Simulation summary

DFT-LDA run on HfTiN (space group Cmmm, orthorhombic), Pb_Hf, doped with 12.5% lead finished: D(E) averaged from about 0.4 eV below to about 0.4 eV above EF = 0.541 states/eV per atom
SevenNet-l3i5 (machine-learned potential) run on BaNi2As2(001) surface (space group C2/m, monoclinic), t_film = 11.8 Å finished: surface energy = 0.6 J/m2
RPBE run on AuGa, (001) slab, thickness ~13 Å, Zn replacing the outermost Ga atoms finished: vacuum work function = 4.0 eV
PET-OMat-S (machine-learned potential) run on ordered Ta0.5Nb0.5P (space group Pc, monoclinic) finished: isotropic shear modulus μ (Hill approximation) = 112.5 GPa, Hill-averaged Young's modulus = 283.5 GPa, Voigt-Reuss-Hill Poisson ratio ν_VRH = 0.261, longitudinal acoustic velocity (polycrystalline average) = 6.321 km/s, polycrystalline transverse sound velocity = 3.597 km/s, Debye characteristic temperature from elastic data = 472.0 K
DFT-LDA run on B3P2As (space group I-4m2, tetragonal) finished: direction-averaged hole mass mh (harmonic mean) = 0.265 m_0
DFT (PBEsol) run on rutile vanadium dioxide(100) surface (space group P4_2/mnm, tetragonal), t_film = 6.8 Å finished: D(E) averaged from about 0.2 eV below to about 0.2 eV above EF = 0.396 states/eV per atom
DFT (PBEsol) run on orthorhombic NaO4Cl (space group Cmcm), (001) surface, 10.7 Å film finished: CBM depth below vacuum = 2.1 eV
DFT (PBEsol) run on α-tin (space group Fd-3m, cubic), As_Sn, 1 in every 32 substituted (remark: doubtful) finished: D(E) averaged from about 0.4 eV below to about 0.4 eV above EF = 0.141 states/eV per atom